First-principles data

[HSE06 ΔSCF on r2SCAN geometries] amorphous InGaZnO4 of low density (4.75 g/cm³), In atom (neighbours O at 2.08, 2.12, 2.19, 2.28, 2.37 and 2.37 Å; nearest metal Zn at 3.13 Å; 2.61 Å from the defect) at interstitial H (charge +1; as a hydroxyl; nearest metals In at 2.6 Å, In at 2.6 Å, Zn at 2.8 Å, In at 2.8 Å and Zn at 3.0 Å) (remark: not checked against measurements; a learned potential made the glass; without the cell's charged background, about 0.2 eV higher per unit of positive charge): core-level In 3d binding-energy shift (relative to its element's mean in the defect-free film) = 0.50 eV
[PBEsol ΔSCF on r2SCAN+rVV10 geometries] amorphous SiO2 with 4.1 OH groups/nm², surface O atom (bonded to Si, and to Xe of the adsorbate; accepting an H bond from O; 0.7 Å below the adsorbate-free surface's top heavy atom) beside reacted XeF2 (split into FXe (on O) and F (on Si)), surface coverage 0.69 nm⁻² (remark: its lab check passed, but had no case like this; one small patch, and a learned potential made the glass; the surface is metastable, as it has a lower form; other products may be lower): core-level O 1s binding energy (from the vacuum level of the adsorbate-free surface, calibrated to one measured line) = 537.42 eV, core-level O 1s binding-energy shift (relative to the substrate's own line) = -0.74 eV